Within r²SCAN, BaTb2O4 [Pnma] is found to have a shear modulus of 62 GPa and a Young's modulus of 161 GPa.

trigonal Mn2NbS6 [P-31m] was studied in r²SCAN+rVV10 (remark: the magnetic order is undecided), where its largest atomic moment equals 2.67 μB, its magnetisation equals 0.00 T, its size of the spin polarisation at Fermi level equals 0.00 % and its lead of parallel spins over the best other order equals -2 meV per magnetic atom.

Within r²SCAN, BaPd2In3 [Cmcm] is found to have a density of 7.96 g/cm³, an energy above competing phases of 9 meV/atom, a cohesive energy of 3.55 eV/atom and a states at Fermi level of 0.50 per eV per atom.

The (310) surface of Th2MgGa2 [P4/mbm] was studied in r²SCAN, where its work function equals 3.6 eV.

Within r²SCAN+rVV10, the (110) surface of TiTaOs2 [Fm-3m] is found to have a work function of 4.8 eV.

GaSiO3 [P-31m] was studied in r²SCAN+rVV10, where its formation energy equals -2.5 eV per atom.

tetragonal CuGaGeS4 [I-4] was studied in r²SCAN+rVV10, where its shear modulus equals 32 GPa and its Young's modulus equals 80 GPa.

Within r²SCAN, hexagonal Sc2Fe3Si [P6_3/mmc] is found to have a density of 5.45 g/cm³, an energy above competing phases of -46 meV/atom, a cohesive energy of 4.89 eV/atom and a states at Fermi level of 0.20 per eV per atom.